Simulation summary

Crystal, Symmetry, System, Functional, Remark, Result, expt.
InSrGeH, P3m1, -, PBEsol, -, atomic volume 21.0 Å^3/atom, -
Co2NiSn4 intermetallic, R-3m, in the Co2AgSn4 lattice, PBEsol, -, lowest zone-center optical phonon frequency (negative if imaginary) 81.92 cm^-1, -
CeOHI, R-3m, -, HSE06+D3(BJ), -, ΔH_f -2.11 eV/atom, -
AlSc2Zr intermetallic, P4/mmm, -, SOGGA, -, atomic volume 20.9 Å^3/atom, -
Cd5MgS4Te2, Pmm2, -, r2SCAN+D3(BJ)-ATM, doubtful: it includes the strain energy of another functional's geometry, ΔH_f -0.83 eV/atom, -
Pd, R-3m, -, PBEsol, doubtful, Fermi velocity averaged over the Fermi surface 2.339 10⁵ m/s, -
yttrium iron gallium carbide YFe2Ga2C, P4/mmm, -, r²SCAN, -, ΔH_f -0.23 eV/atom, -
Mg3Y6Cu2Ni intermetallic, Cmmm, "+1% biaxial strain parallel to (010), zero out-of-plane strain", PBEsol, -, lowest zone-center optical phonon frequency (negative if imaginary) 58.76 cm^-1, -
TiCu2Al intermetallic, Fm-3m, under biaxial strain of -0.8% in the (001) plane, r²SCAN, -, lowest zone-center optical phonon frequency (negative if imaginary) 144.9 cm^-1, -
Rb2PdH6, Fm-3m, -, PET-OMAD-S (machine-learned potential), -, bulk modulus B_0 14 GPa, -
yttrium tungsten nitride Y2WN4, Fddd, -, r2SCAN+D3(BJ), without LO-TO splitting, maximum zone-center phonon frequency (no LO-TO splitting) 944 cm^-1, -
titanium iridium nickel germanide TiIrNiGe, I-4m2, -, r²SCAN, -, density of electronic states g(E) within roughly 0.2 eV on either side of the Fermi level 0.873 states/eV per atom; Fermi velocity averaged over the Fermi surface 2.210 10⁵ m/s, -
antiperovskite SnBa3O, -, -, r²SCAN, without LO-TO splitting, maximum zone-center phonon frequency (no LO-TO splitting) 169 cm^-1, -
Y3Se2SF3, R32, -, SevenNet-l3i5 (machine-learned potential), -, bulk modulus B_0 93 GPa, -
strontium palladium arsenide SrPdAs, P63/mmc, -, r²SCAN, -, phonon-limited in-plane resistivity ρ_ab at 300 K 23.59 uOhm cm; electronic mean free path ℓ at 300 K 5.040 nm, -
strontium platinum germanide SrPtGe3, I4mm, -, r²SCAN, -, ΔH_f -0.66 eV/atom, -
sodium lanthanum rubidium telluride NaLa2RbTe4, P2/m, -, B3LYP, -, Debye temperature derived from elastic moduli 164.0 K, -
Sr2Ag2Al, Immm, -, r²SCAN, without LO-TO splitting, maximum zone-center phonon frequency (no LO-TO splitting) 222 cm^-1, -
copper indium sulfide CuInS2, R3m, -, PET-OMAD-S (machine-learned potential), -, "elastic constant C44 12.84 GPa; ν_VRH 0.357; longitudinal wave velocity of the polycrystalline aggregate 4.412 km s⁻¹; speed of sound (shear waves, polycrystal) 2.082 km s⁻¹; Debye temperature derived from elastic moduli 254.1 K", "CuInS2 (chalcopyrite, I-42d): Debye temperature 273 K (low-temperature limit, T to 0 K)"
W5MoN6, P-6m2, -, HSE06, -, density of electronic states g(E) within roughly 0.4 eV on either side of the Fermi level 0.416 states/eV per atom, -
MgYPdRh, F-43m, -, SG4, -, density of electronic states g(E) within roughly 0.2 eV on either side of the Fermi level 0.485 states/eV per atom; Fermi velocity averaged over the Fermi surface 4.528 10⁵ m/s; direction-averaged Drude plasma frequency 4.555 eV; direction-averaged resistivity scaling figure of merit (ρ_0λ) 12.49 10⁻¹⁶ Ω m², -
titanium palladium silicide TiPdSi, P-6m2, -, HSE06, -, atomic volume 14.5 Å^3/atom, -
lithium copper gallium selenide LiCuGa2Se4, I-42m, +0.5% [100] uniaxial strain, HSE06, -, lowest zone-center optical phonon frequency (negative if imaginary) 72.12 cm^-1, -
ScAgAu, I4mm, -, HSE06, -, atomic volume 18.5 Å^3/atom, -
YPt2Zn3 intermetallic, Cmmm, -, r²SCAN, -, atomic volume 17.0 Å^3/atom, -
scheelite-type ZrGeO4, -, "+1.6% biaxial strain parallel to (100), zero out-of-plane strain", HSE06, -, "calculated direct gap E_g,dir 5.821 eV; total energy per atom referenced to zero strain 8.174 meV per atom; mean in-plane normal stress in the tension-positive convention 7.552 GPa", -
33R-SiC, R3m, "+1% biaxial strain parallel to (11-20), zero out-of-plane strain", HSE06, -, "calculated direct gap E_g,dir 4.085 eV", "unstrained SiC (3C, F-43m): smallest direct gap 6.0 eV (298 K)"
NiCoGeSi, Pmn21, in the IrNiGeSi lattice, r²SCAN, doubtful, density of electronic states g(E) within roughly 0.2 eV on either side of the Fermi level 0.297 states/eV per atom, -
Ni3CuSn2, P6/mmm, -, PBEsol, -, density of electronic states g(E) within roughly 0.2 eV on either side of the Fermi level 0.517 states/eV per atom; Hill-averaged shear modulus G_H 51.67 GPa; modulus of elasticity (Hill average) 137.2 GPa; elastic constant C11 189.5 GPa; elastic constant C12 113.9 GPa; elastic constant C13 78.93 GPa, -
Ge7C, Cm, -, PBEsol, -, lowest zone-center optical phonon frequency (negative if imaginary) 61.61 cm^-1, -
BaMg2P2, Fddd, -, r²SCAN, -, mass density 3.251 g/cc; mean distance to the closest neighbouring atom 2.678 Å; unit-cell parameter a 8.382 Å; unit-cell edge length b 10.78 Å; unit-cell edge length c 11.21 Å; closest interatomic contact involving magnesium 2.538 Å, -
K2TeBr6, I4/m, in the Rb2TeBr6 lattice, evGW@r2SCAN, -, "calculated direct gap E_g,dir 4.594 eV", -